Density: calculated and measured

Ca5Ge3 (I4/mcm). Calculations give 3.27 g/cm³ with DFT-PBEsol, 3.13 g/cm³ with DFT-PBE, 3.21 g/cm³ with r²SCAN+rVV10 and 3.17 g/cm³ with DFT-r2SCAN. Experiment gives 3.16 g/cm³ (Cr5B3 type, single crystal, X-ray density).

Mn3B4 (Immm). Calculations give 6.07 g/cm³ with DFT-r2SCAN, 6.21 g/cm³ with DFT-PBE and 6.388 g/cm³ with DFT-PBEsol. Experiment gives 5.983 g/cm³ (X-ray).

MnHfF6 (Fm-3m). Calculations give 4.17 g/cm³ with DFT-r2SCAN, 4.15 g/cm³ with r²SCAN+U, 4.063 g/cm³ with DFT-PBE, 4.18 g/cm³ with r²SCAN+U+rVV10 and 4.12 g/cm³ with DFT-HSE06. In the lab it is 4.25 g/cm³ (X-ray density, X-ray powder diffraction).

Cs2Hg6S7 (P42nm). Calculations give 6.87 g/cm³ with r²SCAN+rVV10 and 6.66 g/cm³ with HSEsol. In the lab it is 6.94 g/cm³ (tetragonal, calculated from X-ray cell).